Ba₄Li₃SiP₂ [R3m], (0001) face
functional: RPBE
remark: on the first side of (0001), nearest to Si
transition-state energy E_TS for dissociative adsorption of N₂ with the RPBE functional: 0.86 eV
dissociative chemisorption energy of N₂ with fragments on neighbouring sites at the RPBE level: -1.40 eV